r²SCAN with spin-orbit coupling in second variation predicts that Pb2MnI6 (R-3m) has an orbital moment of the most magnetic atom in r2SCAN of 0.014 μB. PBE predicts that Pb2S5O6(SO4) (P1) has a net magnetic moment of 0.00 μB per atom. r²SCAN+rVV10 gives Na3Ni4Se8 (R-3m) a density of 5.12 g/cm³, an energy above competing phases of 46 meV/atom, a cohesive energy of 3.56 eV/atom and a states at Fermi level of 0.36 per eV per atom. LDA against the same structure gives ScPdAs (P-62m) (compare: structure) an energy in LDA above the lower structure in its try's report of 15 meV per atom.